compound; space group; case; theory; remark; result
D022 NbAl3; I4/mmm; Pb substituting for Nb, 1 in 9; r²SCAN; -; substitutional energy 5.54 eV
orthorhombic Hf5Zn; Cmmm, #65; (010) slab, t_film = 19.4 Å; HISS; -; calculated bandgap 0.00 eV
trigonal MgY2Rh3; P-3m1, #164; (10-10) slab, t_film = 12.1 Å; r²SCAN; doubtful; density of states within about 0.2 eV of the Fermi energy 0.357 states/eV per atom
orthorhombic ordered SnSi1.5Ge0.5C2; Imm2, #44; (010) slab, t_film = 6.9 Å; HSE; doubtful; E_vac − E_F 4.91 eV
rhombohedral KScSeTe; R3m, #160; (11-20) slab, t_film = 4.1 Å; HSE; -; "mean nearest-neighbor separation 2.838 Å; slab thickness between the outermost nuclei 2.792 Å; shortest interatomic distance 2.563 Å"
V3Ni4Si4; Immm; neutral V vacancy (6-fold site), 33-atom cell, from the pure elements; SCAN+rVV10; doubtful: it includes the strain energy of another functional's geometry; formation energy 1.16 eV
Ag4Cu3; R-3m; neutral Ag-on-Cu antisite (next to 12 Cu), 28-atom cell; r²SCAN; -; "mean outward NN displacement Δr around the defect 0.059 Å; maximum change in position of a host atom 0.124 Å"
monoclinic AuCoS2; P2/c, #13; -; r²SCAN+rVV10; doubtful: the gap is so narrow that the bands may be crossed or inverted; calculated smallest valence-to-conduction band gap at the same k-point 0.101 eV
orthorhombic CuPSe; Pnma, #62; Zn_Cu center, 1 in every 8 substituted; r²SCAN; -; density of states within about 0.4 eV of the Fermi energy 0.187 states/eV per atom
trigonal In3Ga3As2Sb4; P3m1, #156; Cd_In center (site 1 of 3), 1 in every 9 substituted; GGA-PBEsol; -; calculated E_gap (HOMO-LUMO) 0.000 eV
tetragonal TiRh2Ni; P4/mmm, #123; Cu_Ni center, 1 in every 8 substituted; BEEF-vdW; -; density of states within about 0.4 eV of the Fermi energy 0.966 states/eV per atom
monoclinic BeZnCd2SeTe3; Cm, #8; -; BLYP; doubtful: it includes the strain energy of another functional's geometry; formation energy from the elements -0.49 eV atom⁻¹
rhombohedral Ta5Nb; R-3m, #166; -; HSE; -; formation energy from the elements 0.06 eV atom⁻¹
monoclinic NiAuTe4; P2/m, #10; As_Au center, 1 in every 4 substituted; r²SCAN; -; density of states within about 0.4 eV of the Fermi energy 0.487 states/eV per atom
Cu2SnBi; P-3m1; (10-10) surface, 3.7 Å film; SOGGA; -; E_vac − E_F 4.25 eV
monoclinic NbSn2Se2S4; C2/m, #12; -; r²SCAN+D3(BJ); -; calculated bandgap 0.00 eV
hexagonal ZrPtSi; P-62m, #189; (10-10) slab, t_film = 3.8 Å; GGA-PBEsol; -; E_vac − E_F 4.78 eV
tetragonal Na4InBr5; I4/m, #87; (100) slab, t_film = 4.8 Å; HSE; -; conduction band minimum below the vacuum level 2.18 eV
tetragonal Sc3In2Al; P4/mmm, #123; Cd_In center, 1 in every 8 substituted; rVV10; -; density of states within about 0.4 eV of the Fermi energy 0.850 states/eV per atom
monoclinic ordered Mg0.4Cd0.6S0.2Te0.8; Cm, #8; Sb_Mg center, 1 in every 6 substituted; GGA-PBEsol; -; substitutional energy 3.17 eV
triclinic BaBiBO4; P-1, #2; V_B⁰ center, pure-element reservoirs, 28-atom supercell; HSE; -; formation energy 9.78 eV
tetragonal BaCaPt; P4/nmm, #129; (100) slab, t_film = 7.1 Å; r²SCAN; -; "mean nearest-neighbor separation 2.973 Å; slab thickness between the outermost nuclei 5.742 Å; shortest interatomic distance 2.836 Å"
monoclinic PdHF6; C2/m, #12; -; r²SCAN-L; -; density of states within about 0.4 eV of the Fermi energy 0.705 states/eV per atom
monoclinic YSc4In3N8; C2/m, #12; O_N center (next to 2 In, 2 Sc and 2 Y), 1 in every 16 substituted; HSE; -; substitutional energy -2.23 eV